r2SCAN+rVV10 run on single Zr atom on suspended 1H-MoS2 monolayer with a 21.8° 5-7 tilt grain boundary having Mo-Mo bonds, as adsorbed, periodic sheet model with 120 atoms (remark: the cell has a second, opposite boundary) finished: highest filled level relative to the vacuum (on the atom's side) = -5.25 eV, lowest empty level relative to the vacuum (on the atom's side) = -4.97 eV